Calculated properties

Crystal, Space group, Case, measured, Method, Remark, Ionisation energy [eV]
chalcopyrite copper aluminum ditelluride, -, "(110) surface plane, 4.3 Å thick film", -, DFT-PBE, -, 5.50
ordered Mg0.5Hg0.5Se, P3m1, "(11-20) surface plane, 4.3 Å thick film", -, DFT (LDA), -, 6.10
ordered Cd0.25Zn0.75O, P3m1, "(11-20) surface plane, 8.2 Å thick film", -, HSE06@PBE, -, 7.25
ordered InP0.5Sb0.5, R3m, "(11-20) surface plane, 4.4 Å thick film", -, PW91, -, 5.00
BiSb3Te6, Pm, "sheet, layer count 1", -, PBEsol+D3(BJ), -, 5.07
Sn3S2Te2Se2, -, sheet, -, DFT-HSE06, doubtful, 6.21
wurtzite zinc telluride, P63mc, "(10-10) surface plane, 15.1 Å thick film", ZnTe (phase not stated): ionisation energy 5.76 eV (photothreshold), PBE0@PBE, -, 6.09
TaNbWSe4S2, -, sheet, -, DFT-PBEsol, doubtful, 5.59
SnBiSbTe4, R3m, "sheet, 2 layers", -, rev-vdW-DF2, doubtful, 4.96
rutile magnesium fluoride, -, "(110) surface plane, 13.1 Å thick film", -, DFT-r2SCAN, -, 9.39
cesium iodide (CsI), Fm-3m, "(001) surface plane, 7.8 Å thick film", CsI (Pm-3m): ionisation energy 6.45 eV (photoelectric threshold), r2SCAN+D4, -, 5.66
rock salt lead selenide, -, "(110) surface plane, 8.7 Å thick film", -, DFT-r2SCAN, -, 4.90
1T-hafnium disulfide, P-3m1, "sheet, 4-layer slab", -, PBE+D3(BJ), -, 6.31
SnZnSe2, R3m, "sheet, 2 layers", -, PBE0@PBE, doubtful, 5.51
YSc2InN4, I4/mmm, "(100) surface, 9.3 Å film", -, DFT-r2SCAN, -, 3.79
Ge2BiSbTe5, Cm, "(010) surface plane, 9.2 Å thick film", -, DFT-HSE06, "doubtful: differences from other cells or methods may come from unequal k-meshes, smearings or other settings", 5.01